DFT results

## monoclinic KCuRuF6 in C2
r²SCAN results
avg. Bader charge (K): 0.92 e
avg. Bader charge (Cu): 1.30 e
avg. Bader charge (Ru): 1.87 e
avg. Bader charge (F): -0.68 e

## C12H6O2S2 in P21/c
r²SCAN+rVV10 results
avg. Bader charge (C): 0.09 e
avg. Bader charge (H): 0.11 e
avg. Bader charge (O): -1.16 e
avg. Bader charge (S): 0.28 e